Within r2SCAN+rVV10, t-Hf0.5Zr0.5O2 (space group P42/nmc) co-doped with 6.25% La and 3.12% Ti on cation sites plus 1.56% compensating V_O per O site (fully relaxed, single Zr15Hf14La2TiO63 SQS) (remark: not checked against measurements; the tetragonal cell is distorted, and is tetragonal only on average) is found to have an ε∞ (mean) of 4.91.

monoclinic (P21/c) HfO2 with N on 3.12% of the anion sites and F on 3.12% of the anion sites (Hf32O60N2F2 supercell, zero stress) was studied in HSE (remark: not checked against measurements), where its ε∞ (mean) equals 4.29.